Computed values

With r²SCAN, we obtain for a defect pair of the H interstitial and Ti incorporated on the Mg sublattice in MgO (+1 charge state, C_3v configuration) a bond length r(H–Ti) in the defect centre of 1.558 Å and a total spin magnetic moment of 0 Bohr magnetons.